First-principles data

With BLYP, we obtain for LuHf$_{2}$NbO$_{8}$ [I$\bar{4}$m2, no. 119] a mean electron effective mass of 1.04 electron masses. With r²SCAN, we obtain for In4Ga2N3As3 [P3m1] (+2.25% biaxial strain in the (0001) plane) a density of states within about 0.4 eV of the Fermi level of 0.111 states/eV per atom, an energy relative to the unstrained cell of 9.005 meV/atom and a mean in-plane stress, positive in tension of 3.142 GPa.